{"compound": "monoclinic (P21/c) HfO2 where Y occupies 3.12% of the cation sites and H occupies 1.56% of the anion sites", "system": "fully relaxed, single Hf31YO63H SQS", "method": "r2SCAN+rVV10", "average Born effective charge of Y [e]": 3.84, "average Born effective charge of Hf [e]": 5.12, "average Born effective charge of O [e]": -2.57, "average Born effective charge of H [e]": -0.89}
{"compound": "monoclinic (P21/c) Hf0.5Zr0.5O2 with Y on 3.12% of the cation sites and F on 1.56% of the anion sites", "system": "stress-free, one quasi-random Zr16Hf15YO63F cell", "method": "r2SCAN+rVV10", "average Born effective charge of Y [e]": 3.95, "average Born effective charge of Hf [e]": 5.17, "average Born effective charge of Zr [e]": 5.24, "average Born effective charge of O [e]": -2.60, "average Born effective charge of F [e]": -1.52}